Simulation summary

[HSE06] polar orthorhombic (Pca21) HfO2 with Y on 12.5% of the cation sites and compensating vacancies on 3.12% of the O sites, with the dopants filling adjacent cation planes in turn, normal to the polar phase's a axis, stress-free, Hf28Y4O62 cell, single domain, axis 1 the long one and 3 along the polarization as counted from fluorite (remark: not checked against measurements): piezoelectric constant e33 = -0.90 C/m², piezoelectric constant e31 = -0.75 C/m², piezoelectric constant e32 = -1.13 C/m², piezoelectric constant e15 = -0.06 C/m², piezoelectric constant e24 = 0.68 C/m²
[r²SCAN] am-InGaZnO4, Zn atom (bonded to 4 O; 3.74 Å from the defect) at an O vacancy holding two H (charge +2; as one H on metal and a hydroxyl; the missing O was bonded to 2 Ga and 1 Zn; nearest metals Ga at 2.0 Å, Zn at 2.1 Å, Ga at 2.5 Å, Ga at 3.1 Å and In at 3.4 Å) (remark: not checked against measurements; a learned potential made the glass; without the cell's charged background, about 0.2 eV higher per unit of positive charge; with the core hole its sign may differ): initial-state Zn 1s binding-energy shift (relative to its element's mean in the defect-free film) = 0.28 eV, initial-state Zn 1s binding-energy shift (relative to the same atom without the defect) = 0.10 eV